Simulation summary

| Crystal | Symmetry | Case | Method | Result |
|---|---|---|---|---|
| GeSi<sub>3</sub>O<sub>8</sub> | #154 | P<sub>Si</sub>, Wyckoff site 3a, x = 0.73, y = 0, z = 2/3 | DFT-HSE06 | transition level above valence band (+1/-1) 5.23 eV; transition level below conduction band (+1/-1) 1.74 eV |
| Cu<sub>2</sub>InAlTe<sub>4</sub> | #82 | Si<sub>Al</sub> | DFT-HSE06 | transition level above valence band (+1/0) 1.21 eV; transition level below conduction band (+1/0) 0.34 eV; transition level above valence band (0/-1) 1.27 eV; transition level below conduction band (0/-1) 0.28 eV |
| GaAs | - | (B<sub>Ga</sub> + As<sub>Ga</sub>) complex | DFT-r2SCAN | transition level above valence band (+2/+1) 0.12 eV; transition level above valence band (+1/0) 0.53 eV |
| hexagonal Li<sub>3</sub>P | - | Ge<sub>P</sub> | DFT-HSE06 | transition level above valence band (+1/0) 0.18 eV; transition level below conduction band (+1/0) 1.12 eV; transition level above valence band (0/-1) 0.74 eV; transition level below conduction band (0/-1) 0.57 eV |
| C₄H₆AgN₃ | I-42d | H-site vacancy, 16e site (0.06, 0.62, 0.63) | DFT-HSE06 | transition level above valence band (0/-1) 2.78 eV; transition level below conduction band (0/-1) 1.49 eV |
| hexagonal La2O3 | P-3m1 | Al on La's site next to interstitial O | DFT-r2SCAN | transition level above valence band (+1/0) 0.41 eV; transition level above valence band (0/-2) 1.22 eV |
| Föppl-structure Li<sub>2</sub>O<sub>2</sub> | - | H<sub>i</sub> | DFT-HSE06 | transition level above valence band (+1/0) 0.50 eV; transition level below conduction band (+1/0) 3.94 eV; transition level above valence band (0/-1) 1.18 eV; transition level below conduction band (0/-1) 3.25 eV |
| wurtzite BeO | P63mc | B on Be's site next to a vacancy of Be | DFT-HSE06 | transition level above valence band (+2/+1) 0.37 eV; transition level below conduction band (+2/+1) 9.21 eV; transition level above valence band (+1/0) 1.19 eV; transition level below conduction band (+1/0) 8.38 eV; transition level above valence band (0/-1) 1.87 eV; transition level below conduction band (0/-1) 7.71 eV |